First-principles data

With rev-vdW-DF2, we obtain for an ultrathin sheet of PtSnS2Se2 (+2% uniaxial strain in its plane, at right angles to a shortest lattice vector) (remark: doubtful) an electron affinity of 4.64 eV.

As measured, Al (Fm-3m) has a bulk modulus of 72.2 GPa (isothermal). Calculations on Al with PBE yield a bulk modulus of 79 GPa.